Simulation summary

Q: What does r2SCAN give for ZnGa2ZrN4 in P3m1?
A: The calculated energy band gap is 2.14 eV.

Task: estimate the r²SCAN+rVV10 result for Ca3SnTe4 in P4/mmm.
Answer: magnetic moment 0.00 μ_B/atom

Q: What does r2SCAN give for the (211) face of CuGaSi2As4 in I-42m, tetragonal?
A: The surface energy is 0.78 J/m2.

Task: estimate the LDA result for ScHf3N4 in P4/nmm, tetragonal.
Answer: magnetic moment 0.00 μ_B/atom